VWMn4 (F-43m) | r²SCAN | interband part of Im ε(ω) at a photon energy of 0.5 eV: 92 | interband part of Im ε(ω) at a photon energy of 0.75 eV: 52 | interband part of Im ε(ω) at a photon energy of 1 eV: 45 | interband part of Im ε(ω) at a photon energy of 1.25 eV: 44 | interband part of Im ε(ω) at a photon energy of 1.5 eV: 39 | interband part of Im ε(ω) at a photon energy of 2 eV: 33
CsB5O8 (Pnma) | HSE | theoretical energy gap: 7.90 eV
CsInHfF6 (P312) | r2SCAN shifted to the HSE06 gap | static refractive index n(0): 1.54 | high-frequency relative permittivity: 2.38 | refractive index n (λ = 589 nm): 1.57 | Δn (long-wavelength limit): 0.011 | Δn at 589 nm: 0.005 | Abbe's number: 29
K3Bi2CrSe6 (C2/m) | r2SCAN+rVV10 shifted to the HSE06 gap | index of refraction at 589 nm for light polarized perpendicular to the ab-plane: 2.85 | refractive index at 589 nm in a direction 39° from the b axis: 3.39 | refractive index at 589 nm for light polarized at 39° to a: 3.41
Sc6Mn2In (Immm) | r²SCAN | number of 3d electrons per scandium atom in filled states: 1.8 | EF-referenced center of mass of the occupied Sc 3d partial DOS: -1.15 eV | number of 3d electrons per manganese atom in filled states: 5.7 | EF-referenced center of mass of the occupied Mn 3d partial DOS: -2.61 eV | number of 5s electrons per indium atom in filled states: 1.3 | EF-referenced center of mass of the occupied In 5s partial DOS: -5.83 eV
Sr5Ag2Au (I4/mcm) | r²SCAN | N(EF) including spin-orbit coupling: 0.58 per eV per atom
PaOTeBr (R3m) | r2SCAN+rVV10 shifted to the HSE06 gap | theoretical absorption onset relative to the band gap: 0.06 eV | optical absorption edge at 10 μm⁻¹ (direct transitions only): 1.30 eV | direct optical absorption coefficient α at λ = 589 nm: 39 per μm | η_max of an ideal 0.5 μm thick solar cell (direct transitions only): 26.4 %
Ni2CoTe4 (Imma) | r²SCAN | electronic DOS at the Fermi energy: 0.40 per eV per atom
Na2Mn(CO3)(PO4) (P21/m) | r2SCAN+U | number of 3d electrons per manganese atom in filled states: 4.9 | band center ε_3d − E_VBM of occupied Mn states: -3.80 eV | number of 2p electrons per carbon atom in filled states: 1.4 | band center ε_2p − E_VBM of occupied C states: -6.39 eV | number of 3p electrons per phosphorus atom in filled states: 1.0 | band center ε_3p − E_VBM of occupied P states: -6.02 eV
C8H10O8P2U (P21/c) | HSE | theoretical energy gap: 3.04 eV
PtGe2Te2Se2 (C2/m) | HSE | theoretical energy gap: 0.44 eV
Sr2LaAgTe4 (P2/m) | r2SCAN+rVV10 | mean net atomic charge of Ag from Bader analysis: 0.33 e | mean net atomic charge of Sr from Bader analysis: 1.47 e | mean net atomic charge of La from Bader analysis: 1.76 e | mean net atomic charge of Te from Bader analysis: -1.25 e
CuVO3F (P-1) | r²SCAN | magnetization M: 0.00 μ_B/atom
CaGaAlS4 (Cmcm) | r²SCAN | energy above the convex hull: 54 meV atom⁻¹ | crystal binding energy relative to isolated atoms: 4.33 eV per atom | density ρ: 2.76 g/cc
Rb2Cu2MnTe4 (C2/m) | r2SCAN+rVV10 | product of resistivity and electron mean free path along the least favourable axis: 190 ×10⁻¹⁶ Ω m² | current spin polarisation P: 34 %
Hg(PF6)Cl (C2) | HSE | theoretical energy gap: 3.65 eV